First-principles data

We ran PBEsol ΔSCF on r2SCAN geometries on the carbon–carbon complex (C_{O}–C_{Si}) in α-quartz silica (No. 154) (charge 0, atom: C with 2 O at 1.33 to 1.34 Å and 1 C at 1.36 Å, part of the defect) (remark: such values missed their lab check) and found that its C 1s binding energy minus that of carbon substituting for silicon in charge state 0 is -4.04 eV.